PBE predicts that Al2NbO8Ta in Cm, no. 8 (+1.5% (001) biaxial strain) has a maximum distance from Al to its first-shell neighbors of 2.012 Å and an ε_zz (z normal to the (001) plane) of -0.867 %.